{"formula": "MoWSi4", "sg": "P4/nmm", "xc": "r²SCAN", "formation energy [eV/atom]": -0.39}
{"formula": "Ba3Pb2Nb4O15", "sg": "P3m1", "xc": "r²SCAN", "formation energy [eV/atom]": -2.88}